Computed values

According to DD-r2SCAN, the (O_i + Ge_Si) complex in alpha-quartz SiO2 (lowest-energy configuration for each charge state) (remark: not checked against measurements) has a transition level above valence band (0/-1) of 5.47 eV, a pressure coefficient of the transition level's height above the valence band (0/-1) of -19 meV/GPa and a pressure coefficient of the transition level's depth below the conduction band (0/-1) of 148 meV/GPa. According to HSE06 at r2SCAN's lattice, the (P_Si + P_Ge) complex in zinc-blende Si0.5Ge0.5 (an ordered alloy, charge +1, C3v symmetry, local vibrational mode: the only one, 2-fold degenerate) has a harmonic wavenumber (64-site cell, one k-point) of 448 cm-1. At the LDA level, polar orthorhombic (Pca21) ZrO2 with Sn on 6.25% of the cation sites ((001) film at -2% biaxial strain, one quasi-random Zr30Sn2O64 cell, single domain, axis 1 the long one and 3 along the polarization as counted from fluorite) (remark: not checked against measurements) shows an elastic constant C44 of 90 GPa, an elastic constant C55 of 100 GPa and an elastic constant C66 of 146 GPa. At the RPBE//rev-vdW-DF2 level, the surface reaction CH3NHCH2_ads → CH3NHCH_ads + H_ads on CoSi2(110), Co/Si termination (remark: the barrier may be too low, as DFT didn't follow the whole path) shows an activation barrier from the adsorbed reactant of 1.23 eV. According to r2SCAN + T-matrix, a B_N center in wurtzite AlN (defect charge of -2) (remark: not checked against measurements; the defect's scattering is probably a little low; a charged defect's resonance can depend on the cell's size; the change in the bonds probably reaches beyond the atoms calculated) has a lowest resonant phonon-scattering frequency (sharp or broad, from the scattering phase shifts) of 3.1 THz. According to ωB97M-V/SMD//B3LYP-D4, the cleavage of the Si–Cl bond in Si(SiH3)3–Cl (a cluster model of halogen-etched silicon) by HF in aqueous solution (with 4 extra explicit water molecules and 1 M etchant, via an associative route) (remark: this method missed its lab check) has a Gibbs energy barrier at 25 °C (largest rise from the reactants or any minimum reached first) of 34.2 kJ/mol, a log10 of the Eyring rate per bond in s⁻¹ (25 °C, 1 mol/L of etchant) of 6.8 and a log10 of the second-order Eyring rate constant per bond in L mol⁻¹ s⁻¹ (25 °C, dilute limit) of 6.8. According to ωB97X-D3(BJ), the gas-phase protolysis Pt(CH3)3Cp + HBr → Pt(CH3)2CpBr + CH4 has a transition-state entropy at 298 K and 1 bar (relative to the separated reactants, singlet path, step 2 of 2) of -154.6 J/(mol K) and a zero-point contribution to the transition-state enthalpy (relative to the separated reactants, singlet path, step 2 of 2) of 13.3 kJ/mol. According to r2SCAN+rVV10, Ag_5 on clean RuAl(110) (non-reacted adsorption configuration) (remark: this method missed its lab check; the program warned about an electronic state; the slab's magnetism may be an artefact) has an energy of the heaped or upright form less the flat-lying form of 0.62 eV. At the rev-vdW-DF2 level, Zr(CH3)Br3 adsorbate on D0₂₃-type ZrAl3(110), Al termination shows a longest C-H bond length within the adsorbate of 1.12 Å and a Zr-H bond length within the adsorbate of 2.29 Å. According to HSE06, a Ga_C center in cubic diamond (C) (charge +1, spin 1, about C3v symmetry, nucleus: C with 4 C at 1.53 to 1.54 Å, 2.35 Å from the atom with the most spin, mean of 6 alike) (remark: probably depends on the cell's size) has an isotropic ¹³C hyperfine coupling a of 6.59 MHz, an axial ¹³C hyperfine coupling b (A∥ = a + 2b) of 2.64 MHz, a net spin on the atom (in its Voronoi cell) of 0.037 electrons, a net s spin on the atom (in its PAW sphere) of 0.003 electrons and a net p spin on the atom (in its PAW sphere) of 0.027 electrons. At the PBEsol on HSE06 geometries level, the (Li_Ga + Fe_Ga) complex in beta-Ga2O3 in C2/m, #12 (charge +1, spin 3, on the Ga site with 4 O at a mean 1.84 Å and the Ga site with 6 O at a mean 2.00 Å, about C1 symmetry, nucleus: Ga with 4 O at 1.82 to 1.90 Å, 5.42 Å from the atom with the most spin) (remark: not a gapped ground state in this method; the sign means little, as η is near 1) shows a quadrupole coupling eQVzz/h of ⁶⁹Ga of 18.4 MHz. At the optB88-vdW//rev-vdW-DF2 level, the reaction SiHF* → SiF* + H* on Si-terminated HfSi(210) (axes b < c < a) (remark: the same calculation in rev-vdW-DF2 missed its lab check) shows an activation barrier from the adsorbed reactant of 0.61 eV. At the r2SCAN molecular dynamics level, a recoil event initiated on the gallium sublattice of ordered In0.5Ga0.5As (CuAu-ordered zinc-blende lattice, recoiling atom coordinated by 4 As, 144-atom supercell at 0 K, launched roughly 3° away from [-1-1-1] (68° from the nearest bonded neighbour), 2.2 Å impact parameter on the In atom 3.5 Å ahead, one trajectory, recoil energy 7.57 eV) shows a potential energy over the perfect crystal's (at 58 fs) of 4.20 eV, a potential energy over the perfect crystal's (at 91.42 fs) of 5.51 eV, a potential energy over the perfect crystal's (at 135.01 fs) of 5.53 eV, a potential energy over the perfect crystal's (at 195.01 fs) of 6.24 eV, a potential energy over the perfect crystal's (at 292.51 fs) of 6.15 eV and a potential energy over the perfect crystal's (at 435.01 fs) of 6.14 eV. According to r²SCAN, an In atom (bonded to 6 O; 2.51 Å from the defect) at interstitial H (charge -1; as a hydroxyl; nearest metals In at 2.5 Å, In at 2.6 Å, In at 2.6 Å, In at 2.7 Å and In at 3.0 Å) in amorphous In2O3 (a-In2O3) (remark: such values missed their lab check, which had only other elements; a learned potential made the glass; it may ionize in a larger cell; metals trap two of the electrons, and in HSE06 such forms are almost never as stable as charge +1; includes a lasting rearrangement of the glass) has a quadrupole coupling C_Q of ¹¹⁵In of 178 MHz and a field-gradient asymmetry η of 0.43. According to DD-RSH-CAM, Ir on B's site in cubic BAs in F-43m has a lowest stable charge of -1 e. According to DD-PBE0 on HSE06 geometries, Cl on O's site next to interstitial H in monoclinic ZrO2 in P21/c (charge +1, spin 1/2, on the O site with 3 Zr at a mean 2.09 Å, about C1 symmetry, nucleus: Zr with 7 O at 2.05 to 2.29 Å, 3.17 Å from the atom with the most spin) (remark: hardly checked against measurements for such a metal; this charge is never the stable one; the orbital term is left out, and may be large; the isotropic part lacks core polarization) has an axial ⁹¹Zr hyperfine coupling b (A∥ = a + 2b) of -5.06 MHz. According to PBEsol on HSE06 geometries, the (Sn_Ga + Cd_Ga) complex in wurtzite GaN (charge +1, spin 1/2, about Cs symmetry, nucleus: Ga with 4 N at 1.92 to 1.98 Å, 5.2 Å from the atom with the most spin, mean of 2 alike) has a quadrupole coupling eQVzz/h of ⁶⁹Ga of 12.4 MHz and a net spin on the atom (in its Voronoi cell) of 0.003 electrons. According to PW6B95-D3(BJ)//ωB97X-D3(BJ), the gas-phase ligand exchange SiH2ICH2CH3 + Zn(C2H5)2 → SiH2(CH2CH3)2 + Zn(C2H5)I (remark: not checked against measurements) has an activation enthalpy at 298 K (from separated reactants, singlet path) of 69.3 kJ/mol. At the RPBE level, v_W-mediated Ga_W diffusion in bcc W (path: the lowest for long-range travel) (remark: the same calculation in PBEsol missed its lab check) shows a migration volume (positive if pressure raises the barrier) of 0.3 Å³, a slope of the migration barrier with tensile biaxial strain in the (110) plane (minimum over orientations) of -68 meV/%, a slope of the migration barrier with tensile biaxial strain in the (110) plane (maximum over orientations) of 40 meV/%, a slope of the migration barrier with tensile strain under uniaxial stress along [100] (minimum over orientations) of -15 meV/% and a slope of the migration barrier with tensile strain under uniaxial stress along [100] (maximum over orientations) of 3 meV/%. At the HSE06-D3(BJ)//r2SCAN+rVV10 level, the etch step (*N)2SiF2 + HF(g) + HF(g) → (*N)SiF3 + *NH + HF(g) (HF breaking the Si-N back bond, with a second HF as the proton's relay; once the site has reacted with 1 HF) on a-Si3N4 (NH2 areal density = 4.3 nm⁻², NH areal density = 4.3 nm⁻²) (central Si with r(Si–F) = 1.59, 1.60 Å and r(Si–N) = 1.71, 1.73 Å before reaction, scissile bond 1.71 Å, A_cell = 1.16 nm²) (remark: not checked against measurements; its edge-sharing tetrahedra may be unusually reactive; one patch of a glass that a learned potential made; one site of one small amorphous model; the surface is metastable, as it has a lower form) shows a reaction energy (from the separated reactants to the separated products) of -0.96 eV and a reaction energy (from the separated reactants to the adsorbed products, before desorption) of -1.38 eV. At the PBEsol level, Cl diffusion along the coincidence interface of Cu(111) with Ta-terminated trigonal Ta2N(0001) (surface cell ratio 13:9, misorientation 13.9°, ε1 = -1.2% and ε2 = -1.2% in Ta2N) (remark: the same calculation in r2SCAN missed its lab check; an idealized interface) shows an energy of the substitutional Cl above the most stable state of Cl there of 0.37 eV and an energy of the pair of substitutional Cl and a vacancy on Cu sites above the most stable state of Cl there of 0.00 eV. According to r²SCAN, a Zn atom (neighbours O at 1.91, 1.91 and 2.01 Å; H at 1.70 Å; nearest metal In at 2.97 Å; 1.7 Å from the defect) at interstitial H (charge -1; as H on metal; nearest metals Zn at 1.7 Å, In at 1.9 Å, In at 2.2 Å, In at 2.8 Å and In at 3.2 Å) in amorphous indium gallium zinc oxide with an atomic ratio of In:Ga:Zn = 3:1:2 (remark: such values missed their lab check; a learned potential made the glass; usually not the lowest form at this charge) has a quadrupole coupling C_Q of ⁶⁷Zn of 24.1 MHz and a field-gradient asymmetry η of 0.65. At the r2SCAN+rVV10//rev-vdW-DF2 level, an adlayer of atomic Ni on Ni/Si-terminated NiSi(010) (axes b < a < c) (in-plane cell area 1.16 nm²) (remark: not checked against measurements; the surface itself rearranges; may be far too high, as forms that rebuild the surface were set aside) shows a mean formation energy per adsorbate (17.3 per nm², against Ni(s)) of 0.03 eV. At the harmonic transition-state theory on optB88-vdW//rev-vdW-DF2 level, the decomposition of CoCl2* to CoCl* + Cl* over Co/Si-terminated CoSi(100) in the presence of preadsorbed atomic hydrogen (15.4 atoms/nm²) (in-plane cell area 1.17 nm²) (remark: the same calculation in rev-vdW-DF2 missed its lab check on clean surfaces' barriers; the program warned about an electronic state; the barrier may be too high, as the path starts above the reactants' lowest state) shows a log10 of the backward rate constant in s⁻¹ (300 °C, per site at unit coverages) of 7.6. According to G0W0@ωB97X-D3(BJ)//ωB97X-D3(BJ), gaseous InH2Cl (name: chlorodihydridoindium) (remark: not checked against measurements) has a binding energy of occupied level 8 (counted from the highest, with levels of like energy grouped) of 25.6 eV. According to r²SCAN, vanadium impurity atoms dissolved in tetragonal MoSi2 (molybdenum silicide) in I4/mmm, #139 (chemical-potential range limited by precipitation of the pure elements or by vacancies forming spontaneously, without other compounds as competing phases) (remark: not checked against measurements; may not be converged with the cell's size; this route is in doubt) has an equilibrium activation energy of diffusion as an interstitial, from its most stable site (Mo-rich) of 6.59 eV and an equilibrium activation energy of diffusion as an interstitial, from its most stable site (Si-rich) of 8.00 eV. According to BEEF-vdW on rev-vdW-DF2 geometries, an ordered monolayer of the phosphonic acid C7H9O3P (R-PO(OH)2 → RPO3H* + ½ H2, R = benzyl) on adsorbate-free Pt(111) surface (remark: not checked against measurements; a small difference, which magnifies errors; at one density or more, includes a rearrangement of the surface) has a reaction energy per added molecule (on going from 3.75 to 4.28 per nm², negative if favourable) of 1.2 eV. According to LDA, polar orthorhombic HfO2 (space group 29) with cation-site Sr at 6.25% and compensating O vacancies on 3.12% of the O sublattice (ε = +2% (biaxial), (111) film, Hf30Sr2O62 SQS supercell, uniform P reversal, oxygen moving across the cation planes via a Pbcm structure) (remark: the same calculation in r2SCAN+rVV10 missed its lab check; the polar phase is strongly distorted; real films switch at far lower fields) has an intrinsic coercive field from the path's steepest slope (forward) of 19.3 MV/cm and an intrinsic coercive field from the path's steepest slope (backward) of 19.3 MV/cm. At the transition-state theory on r2SCAN+rVV10 level, an isolated W adatom on Mo(110) with 25% Pb in the top layer (remark: not checked against measurements; the adatom is metastable, as it's lower once it enters or rearranges the surface; the added element's arrangement is assumed) shows a rate per path of hopping in the easiest direction (25 °C) of 7.4e-21 s⁻¹, a rate per path of hopping in the easiest direction (100 °C) of 2.6e-14 s⁻¹, a rate per path of hopping in the easiest direction (250 °C) of 7.9e-07 s⁻¹ and a rate per path of hopping in the easiest direction (400 °C) of 0.011 s⁻¹. According to harmonic transition-state theory on RPBE//rev-vdW-DF2, the reaction Al(iPr-amd)(C2H5)* → Al(C2H5)* + iPr-amd* on Al/Cu-terminated θ-CuAl2(101) (iPr-amd: N,N'-diisopropylacetamidinate) (remark: a much lower path may exist; DFT didn't follow the whole path) has a log10 of the forward rate constant in s⁻¹ (200 °C) of -1.9, a log10 of the forward rate constant in s⁻¹ (300 °C) of 0.6, a log10 of the forward rate constant in s⁻¹ (400 °C) of 2.4 and a log10 of the backward rate constant in s⁻¹ (300 °C, per site at unit coverages) of 1.9. According to LAK on r2SCAN geometries, a Ga atom (bonded to 4 O; 3.87 Å from the defect) at an O vacancy holding two H (charge 0; as two H on metals; the missing O was bonded to 1 In and 2 Ga; nearest metals In at 1.9 Å, Ga at 2.0 Å, Ga at 2.5 Å, Ga at 3.2 Å and Ga at 3.6 Å) in amorphous indium gallium zinc oxide with an atomic ratio of In:Ga:Zn = 2:3:1 (remark: such values missed their lab check; a learned potential made the glass; includes a lasting rearrangement of the glass) has a quadrupole coupling C_Q of ⁷¹Ga of 11.1 MHz. At the RPBE on r2SCAN geometries level, Ta migration by the vacancy mechanism in RuSi in Pm-3m (on Si's site, paired with a vacancy of Si) (remark: the same calculation in r2SCAN missed its lab check; may not be converged with the cell's size) shows an activation energy of diffusion at a fixed vacancy concentration of 3.75 eV.